PtPdSe4 in P21/c, Au substituting for Pd, 1 in 4
functional: revTPSS
theoretical electronic gap between occupied and empty levels: 0.000 eV